Computed values

Compound & Symmetry & Case & Theory & Remark & Result \\
\hline
TaTiCu & P4/nmm & - & PET-OMat-S (machine-learned potential) & - & formation energy 0.00 eV/atom \\
Cd6S5Te & R3, #146 & uniaxially strained by +0.5% along [1-100] & r²SCAN & - & theoretical smallest direct gap 1.360 eV \\
Cs2SiF2Br2Cl2 & Fmmm, #69 & - & r²SCAN & - & mean electron effective mass 0.60 m_e \\
SrCaNI & P6_3mc, #186 & - & BEEF-vdW & without LO-TO splitting & highest zone-center phonon frequency 420 cm-1 \\
HfSnTeS3 & - & two-dimensional (2D) nanosheet & r²SCAN & doubtful & work function 5.67 eV \\
Zr4Mo7Ge6 & Im-3m & - & MACE-MPA-0 (machine-learned potential) & without LO-TO splitting & highest zone-center phonon frequency 217 cm-1 \\
NbFe3Te4 & P-43m, #215 & - & HSE06 & - & largest spin moment on one atom 3.109 μB \\
AsCl5 & P6_3/mmc, #194 & - & r²SCAN & doubtful & hole mass (harmonic mean over directions) 4.393 m_e \\
Hf2NiCu3AlGa & P3m1, #156 & +2.25% (0001) biaxial strain, out-of-plane dimension fixed & r²SCAN & - & density of states within about 0.4 eV of the Fermi level 0.397 states/eV per atom; mean in-plane stress, positive in tension 7.452 GPa \\
Hf3Zr2In3 & Immm & - & MACE-MPA-0 (machine-learned potential) & - & bulk modulus 110 GPa \\
Pb2HgSeTe2 & I4/mmm, #139 & - & HSE06 & - & formation energy -0.32 eV/atom \\
ZrNbV4 & Cm, #8 & - & r²SCAN & - & density 6.820 g/cm³; mean distance to the nearest neighbour 2.647 Å; lattice constant a 10.35 Å; lattice constant b 10.16 Å; lattice constant c 8.750 Å; β of the conventional cell 124.8 ° \\